DFT results

With r2SCAN, we obtain for La2Y68Hf3Mo11O144 (space group P1) an enthalpy of formation of -3.57 eV atom⁻¹.

Calculations on the tantalum molybdenum sulfide Ta10Mo7S2 (space group I4/mmm) with r²SCAN+rVV10 yield an enthalpy of formation of -0.35 eV atom⁻¹.

Calculations on the Mn-Ir-Be compound MnIr2Be (space group Fm-3m) with r2SCAN yield an enthalpy of formation of -0.47 eV atom⁻¹.

With r²SCAN+U, we obtain for Li15CuNi4(PO4)8 (space group P1) an enthalpy of formation of -2.38 eV atom⁻¹.

Calculations on Nb6C3P2SI (space group R3m) with r²SCAN+D3 yield an enthalpy of formation of -0.82 eV atom⁻¹.

Calculations on the niobium tungsten boride NbW2B (space group Pmmn) with r2SCAN yield an enthalpy of formation of -0.42 eV atom⁻¹.

Calculations on the rhodium zinc antimonide RhZnSb (space group Fm-3m) with r²SCAN+rVV10 yield an enthalpy of formation of -0.39 eV atom⁻¹.

Calculations on the indium aluminum oxide InAlO3 (space group R-3) with r2SCAN yield an enthalpy of formation of -2.53 eV atom⁻¹.

With r2SCAN, we obtain for Hf2TaO2N (space group Amm2) an enthalpy of formation of -2.30 eV atom⁻¹.

With BEEF-vdW, we obtain for GdCrO3 (space group Pnma) an enthalpy of formation of -2.81 eV atom⁻¹.

Calculations on orthorhombic Y2TiO5 with r2SCAN yield an enthalpy of formation of -3.74 eV atom⁻¹.

With r²SCAN+D4, we obtain for the vanadium molybdenum telluride V2Mo3Te10 (space group C2/m) an enthalpy of formation of -0.32 eV atom⁻¹.

With r2SCAN, we obtain for Lu3GeC (space group Cmcm) an enthalpy of formation of -0.70 eV atom⁻¹.

Calculations on the sodium hafnium titanium nitride NaHfTi2N4 (space group R3m) with r2SCAN yield an enthalpy of formation of -1.61 eV atom⁻¹.

With vdW-DF3-opt2, we obtain for the indium tungsten selenide In6W4Se17 (space group P3) an enthalpy of formation of -0.48 eV atom⁻¹.

Calculations on TaO2F (space group P3121) with r2SCAN yield an enthalpy of formation of -3.28 eV atom⁻¹.